Calculated properties

At the optB88-vdW//rev-vdW-DF2 level, *CH₂C(CH₂)CHO + *O → *CH₂C(CH₂)CO + *OH on Ru(10-11) (remark: not checked against measurements) shows a reaction energy at infinite separation of the adsorbed species of 0.44 eV.